First-principles data

Zn2Ga2S2Se3 (P-3m1, #164) by LDA → mean atomic volume 20 Å3/atom